At the r²SCAN level, monoclinic BCs3OS2 (space group Pm, no. 6) (remark: doubtful: the cell and its end members may not have kept one structure) shows an alloy formation enthalpy from the P63/m parent compounds Cs3BO3 and Cs3BS3 of -0.282 meV/atom.
At the r²SCAN+D3(BJ) level, monoclinic B2Cs6OS5 (space group Pm, no. 6) shows an alloy formation enthalpy from the P63/m parent compounds Cs3BO3 and Cs3BS3 of 1.667 meV/atom.